Relaxed structures from a DFT study of these cases:
- bis(1-dimethylamino-2-propoxo)copper adsorbed on amorphous Si3N4 with 4.3 NH2 and 4.3 NH per nm²
- the reaction N-H* + Cu(dmap)2 → N-Cu(dmap)* + Hdmap (Cu(dmap)2 = bis(1-dimethylamino-2-propoxo)copper) on amorphous Si3N4 with 4.3 NH2 and 4.3 NH per nm²

They can include metastable forms and reference structures, such as a clean host or a free molecule. Learned potentials proposed many of the starting structures, and made any amorphous part.

A slab (H56N92Si62), relaxed in r2SCAN+rVV10 with the first 78 atoms held:
210
Lattice="14.8504 0 0 -0.2059 15.6823 0 0 0 32.5" pbc="T T F"
H 13.02 4.703 6
H 5.492 12.544 6
H 11.577 2.737 6.169
H 2.224 5.796 6.18
H 4.048 10.578 6.169
H 9.546 13.637 6.18
H 4.895 0.087 6.398
H 6.408 2.757 6.418
H 12.217 7.928 6.398
H 13.73 10.598 6.418
H 0.223 4.558 6.589
H 7.545 12.399 6.589
H 4.157 3.87 6.727
H 11.479 11.711 6.727
H 0.017 7.137 6.786
H 7.34 14.978 6.786
Si 12.192 3.86 6.898
Si 4.664 11.701 6.898
H 9.923 7.277 7.009
H 2.395 15.118 7.009
H 13.265 0.943 7.178
H 5.736 8.784 7.178
N 12.342 7.451 7.282
N 4.814 15.292 7.282
H 1.965 1.413 7.474
N 8.97 2.868 7.483
N 0.587 4.529 7.536
Si 2.178 5.07 7.478
H 9.287 9.254 7.474
N 1.441 10.709 7.483
N 7.909 12.37 7.536
Si 9.501 12.911 7.478
N 3.631 4.099 7.553
H 8.647 6.42 7.608
H 5.314 6.986 7.606
N 10.953 11.94 7.553
H 1.118 14.262 7.608
H 12.636 14.827 7.606
Si 7.124 2.7 7.714
N 10.98 4.927 7.706
Si 14.446 10.541 7.714
N 3.452 12.768 7.706
N 5.484 6.014 7.828
N 12.807 13.855 7.828
Si 10.975 6.671 7.867
Si 13.918 7.426 7.882
Si 3.447 14.512 7.867
Si 6.389 15.267 7.882
N 8.33 5.551 8.019
N 0.802 13.392 8.019
N 13.073 3.293 8.276
N 5.545 11.134 8.276
N 2.119 1.667 8.433
Si 9.514 4.366 8.401
N 9.441 9.508 8.433
Si 1.986 12.207 8.401
N 6.909 1.189 8.522
Si 13.011 1.568 8.501
N 14.232 9.03 8.522
Si 5.483 9.41 8.501
Si 4.238 5.205 8.708
Si 11.56 13.046 8.708
Si 14.318 4.451 8.774
Si 6.811 5.541 8.783
N 2.79 6.118 8.84
Si 6.79 12.292 8.774
Si 14.133 13.382 8.783
N 10.112 13.959 8.84
Si 9.845 1.893 8.914
N 6.641 3.792 8.904
Si 2.317 9.734 8.914
N 13.964 11.633 8.904
N 11.346 1.037 8.985
N 3.818 8.878 8.985
N 14.023 6.166 9.137
N 6.495 14.007 9.137
N 10.729 7.092 9.543
N 3.201 14.934 9.543
Si 3.139 1.027 9.628
N 14.388 1.168 9.56
Si 0.962 2.194 9.615
Si 10.461 8.867 9.628
N 6.859 9.009 9.56
Si 8.285 10.034 9.616
N 9.862 3.391 9.788
Si 2.902 7.545 9.838
N 2.333 11.232 9.788
Si 10.224 15.386 9.838
N 9.028 0.709 9.89
N 1.5 8.55 9.891
N 4.623 1.684 9.999
Si 5.543 3.095 10.039
N 0.449 3.791 9.996
N 11.945 9.525 9.997
Si 12.865 10.937 10.039
N 7.771 11.632 9.996
Si 7.382 1.084 10.216
Si 14.704 8.925 10.216
N 4.678 4.534 10.344
N 6.421 6.385 10.316
N 12 12.375 10.343
N 13.742 14.227 10.316
N 2.149 1.867 10.807
Si 13.797 6.343 10.823
N 9.471 9.707 10.808
Si 6.27 14.185 10.823
Si 14.514 0.032 10.896
Si 6.985 7.873 10.897
N 6.791 2.484 11.094
Si 11.021 6.259 11.101
N 14.11 10.323 11.096
Si 3.494 14.101 11.1
N 6.357 0.112 11.254
N 12.507 5.324 11.269
N 13.679 7.953 11.254
N 4.979 13.166 11.268
Si 10.185 3.417 11.45
Si 5.721 5.368 11.511
N 3.518 7.369 11.458
Si 2.656 11.258 11.451
Si 13.043 13.21 11.511
N 10.84 15.211 11.458
Si 4.926 1.013 11.615
Si 0.705 4.341 11.619
N 0.393 5.976 11.591
N 8.426 7.309 11.617
Si 12.249 8.855 11.614
Si 8.027 12.182 11.619
N 7.716 13.817 11.591
N 0.898 15.151 11.617
N 11.711 2.663 11.834
N 9.953 5.095 11.76
N 4.182 10.504 11.833
N 2.425 12.936 11.759
N 11.075 7.672 12.141
N 3.547 15.513 12.141
N 2.309 4.33 12.238
N 9.631 12.171 12.239
N 13.69 0.747 12.264
Si 11.939 0.948 12.274
Si 2.692 2.664 12.261
N 6.161 8.588 12.264
Si 4.41 8.789 12.274
Si 10.013 10.505 12.261
Si 12.739 3.984 12.398
N 7.164 4.752 12.378
Si 8.518 5.784 12.427
Si 5.21 11.825 12.398
N 14.486 12.594 12.376
Si 0.99 13.625 12.426
N 9.085 2.652 12.516
Si 7.447 3.068 12.541
Si 3.103 5.923 12.541
H 0.528 6.463 12.47
N 1.557 10.497 12.518
Si -0.082 10.91 12.541
Si 10.425 13.765 12.541
H 7.853 14.303 12.471
N 4.341 2.337 12.583
N 14.401 3.465 12.579
N 11.661 10.177 12.584
N 6.873 11.305 12.579
Si 2.143 0.118 12.84
Si 9.465 7.959 12.841
N 4.754 5.663 12.898
N 12.077 13.503 12.899
Si 14.696 1.882 13.223
H 9.497 2.062 13.23
Si 7.167 9.723 13.223
H 1.968 9.899 13.227
N 1.621 1.704 13.316
N 8.942 9.544 13.316
H 12.125 10.45 13.444
H 4.798 2.596 13.451
H 5.084 5.177 13.72
H 12.406 13.015 13.719
N 2.141 6.471 13.843
N 9.458 14.317 13.837
N 11.336 0.921 13.908
N 8.997 6.641 13.88
N 3.804 8.763 13.906
N 1.468 14.483 13.879
N 6.748 2.498 14.029
N 12.317 4.577 13.958
N 14.066 10.34 14.028
N 4.787 12.418 13.958
H 11.401 4.986 14.073
H 3.871 12.826 14.071
H 6.845 1.509 14.227
H 2.166 7.417 14.189
H 14.133 9.345 14.21
H 9.502 15.259 14.192
H 11.594 0.08 14.415
H 11.741 1.699 14.42
H 1.6 5.824 14.39
H 4.053 7.921 14.415
H 4.21 9.539 14.421
H 8.94 13.666 14.403
H 9.561 6.264 14.627
H 2.031 14.106 14.627
H 12.568 3.999 14.748
H 5.037 11.84 14.749
N 14.051 1.816 14.831
H 7.052 3.016 14.844
N 6.521 9.655 14.831
H 14.397 10.834 14.847
H 13.916 0.869 15.164
H 6.381 8.707 15.16
H 14.65 2.289 15.498
H 7.122 10.123 15.5

A slab (C5CuH67N93OSi62, net moment 1 μB), relaxed in r2SCAN+rVV10 with the first 78 atoms held:
229
Lattice="14.8504 0 0 -0.2059 15.6823 0 0 0 32.5" pbc="T T F"
H 13.02 4.703 6
H 5.492 12.544 6
H 11.577 2.737 6.169
H 2.224 5.796 6.18
H 4.048 10.578 6.169
H 9.546 13.637 6.18
H 4.895 0.087 6.398
H 6.408 2.757 6.418
H 12.217 7.928 6.398
H 13.73 10.598 6.418
H 0.223 4.558 6.589
H 7.545 12.399 6.589
H 4.157 3.87 6.727
H 11.479 11.711 6.727
H 0.017 7.137 6.786
H 7.34 14.978 6.786
Si 12.192 3.86 6.898
Si 4.664 11.701 6.898
H 9.923 7.277 7.009
H 2.395 15.118 7.009
H 13.265 0.943 7.178
H 5.736 8.784 7.178
N 12.342 7.451 7.282
N 4.814 15.292 7.282
H 1.965 1.413 7.474
N 8.97 2.868 7.483
N 0.587 4.529 7.536
Si 2.178 5.07 7.478
H 9.287 9.254 7.474
N 1.441 10.709 7.483
N 7.909 12.37 7.536
Si 9.501 12.911 7.478
N 3.631 4.099 7.553
H 8.647 6.42 7.608
H 5.314 6.986 7.606
N 10.953 11.94 7.553
H 1.118 14.262 7.608
H 12.636 14.827 7.606
Si 7.124 2.7 7.714
N 10.98 4.927 7.706
Si 14.446 10.541 7.714
N 3.452 12.768 7.706
N 5.484 6.014 7.828
N 12.807 13.855 7.828
Si 10.975 6.671 7.867
Si 13.918 7.426 7.882
Si 3.447 14.512 7.867
Si 6.389 15.267 7.882
N 8.33 5.551 8.019
N 0.802 13.392 8.019
N 13.073 3.293 8.276
N 5.545 11.134 8.276
N 2.119 1.667 8.433
Si 9.514 4.366 8.401
N 9.441 9.508 8.433
Si 1.986 12.207 8.401
N 6.909 1.189 8.522
Si 13.011 1.568 8.501
N 14.232 9.03 8.522
Si 5.483 9.41 8.501
Si 4.238 5.205 8.708
Si 11.56 13.046 8.708
Si 14.318 4.451 8.774
Si 6.811 5.541 8.783
N 2.79 6.118 8.84
Si 6.79 12.292 8.774
Si 14.133 13.382 8.783
N 10.112 13.959 8.84
Si 9.845 1.893 8.914
N 6.641 3.792 8.904
Si 2.317 9.734 8.914
N 13.964 11.633 8.904
N 11.346 1.037 8.985
N 3.818 8.878 8.985
N 14.023 6.166 9.137
N 6.495 14.007 9.137
N 10.729 7.092 9.543
N 3.201 14.934 9.543
Si 3.138 1.025 9.629
N 14.388 1.171 9.56
Si 0.963 2.194 9.616
Si 10.444 8.859 9.643
N 6.853 9.002 9.557
Si 8.273 10.03 9.608
N 9.861 3.394 9.789
Si 2.897 7.544 9.839
N 2.321 11.232 9.788
Si 10.223 15.385 9.842
N 9.028 0.709 9.892
N 1.494 8.557 9.893
N 4.621 1.683 10.003
Si 5.545 3.093 10.041
N 0.447 3.792 10
N 11.917 9.546 9.99
Si 12.844 10.941 9.995
N 7.76 11.626 9.993
Si 7.381 1.083 10.217
Si 14.692 8.915 10.218
N 4.68 4.533 10.344
N 6.426 6.381 10.316
N 12.002 12.38 10.337
N 13.741 14.235 10.303
N 2.144 1.86 10.809
Si 13.809 6.327 10.819
N 9.433 9.687 10.816
Si 6.267 14.182 10.826
Si 14.519 0.032 10.895
Si 6.985 7.869 10.896
N 6.799 2.484 11.092
Si 11.047 6.303 11.124
Si 3.493 14.091 11.1
N 13.678 7.927 11.217
N 13.968 10.271 11.153
N 6.353 0.111 11.252
N 12.515 5.334 11.292
N 4.978 13.158 11.262
Si 10.197 3.435 11.448
Si 5.726 5.365 11.511
N 3.509 7.359 11.456
Si 2.639 11.249 11.454
Si 13.077 13.201 11.494
N 10.835 15.205 11.464
Si 4.92 1.003 11.618
Si 0.711 4.334 11.625
N 0.407 5.972 11.596
N 8.429 7.305 11.621
Si 12.341 8.945 11.615
Si 8.011 12.177 11.614
N 7.705 13.811 11.604
N 0.896 15.134 11.614
N 11.717 2.665 11.83
N 9.979 5.118 11.766
N 4.17 10.494 11.823
N 2.432 12.926 11.766
N 3.542 15.503 12.143
N 2.313 4.315 12.241
N 11.104 7.754 12.151
N 9.622 12.156 12.2
N 13.689 0.74 12.265
Si 11.937 0.946 12.271
Si 2.692 2.649 12.265
N 6.148 8.573 12.26
Si 4.397 8.779 12.267
Si 9.941 10.486 12.279
N 14.505 12.546 12.312
Si 12.742 3.981 12.407
N 7.172 4.752 12.377
Si 8.528 5.779 12.425
Si 5.199 11.813 12.393
Si 0.986 13.599 12.419
N 9.099 2.677 12.521
Si 7.454 3.068 12.539
Si 3.105 5.909 12.544
H 0.502 6.469 12.473
N 1.536 10.474 12.499
H 12.005 11.169 12.47
Si 10.426 13.739 12.535
H 7.84 14.262 12.506
N 4.341 2.326 12.588
N 14.405 3.463 12.59
Si -0.115 10.844 12.608
N 6.863 11.288 12.578
N 11.631 10.236 12.654
Si 2.136 0.097 12.844
Si 9.47 7.956 12.837
N 4.758 5.655 12.895
N 12.075 13.402 12.864
H 1.94 9.789 13.13
Si 14.696 1.874 13.227
H 9.508 2.071 13.223
Si 7.14 9.704 13.228
N 1.619 1.686 13.317
N 8.917 9.522 13.336
H 4.8 2.588 13.454
H 5.092 5.192 13.727
H 12.409 13.108 13.772
N 9.453 14.297 13.825
N 11.345 0.925 13.909
N 2.182 6.427 13.888
N 9.016 6.635 13.881
N 3.759 8.761 13.884
N 1.448 14.462 13.875
N 6.756 2.486 14.022
N 12.309 4.551 13.98
N 14.093 10.139 13.998
N 4.776 12.4 13.953
H 11.359 4.877 14.094
H 2.072 7.394 14.147
H 3.853 12.788 14.08
H 6.841 1.491 14.202
H 9.56 15.237 14.175
H 1.523 5.798 14.315
H 11.596 0.085 14.42
H 11.759 1.701 14.418
H 3.958 7.92 14.414
H 4.133 9.545 14.408
H 9.263 13.614 14.545
H 9.589 6.242 14.614
Cu 12.337 10.417 14.597
H 1.987 14.082 14.639
H 12.578 3.95 14.748
H -0.061 9.834 14.667
H 5.06 11.842 14.746
N 14.055 1.808 14.837
H 7.073 2.984 14.844
N 6.477 9.599 14.822
H 11.443 7.626 15.07
H 6.265 8.649 15.101
H 13.921 0.86 15.17
O 11.006 11.565 15.227
H 14.663 2.275 15.5
H 7.053 10.018 15.541
H 13.102 7.577 15.645
H 8.524 11.343 15.692
C 12.081 7.831 15.928
H 9.954 9.208 15.889
N 12.008 9.255 16.27
C 10.503 11.189 16.47
C 10.627 9.671 16.617
C 9.052 11.633 16.603
H 8.996 12.719 16.693
H 11.773 7.202 16.776
H 13.961 9.305 17.02
C 12.954 9.563 17.345
H 11.076 11.665 17.292
H 8.556 11.198 17.476
H 10.365 9.318 17.627
H 12.924 10.626 17.574
H 12.715 8.992 18.253
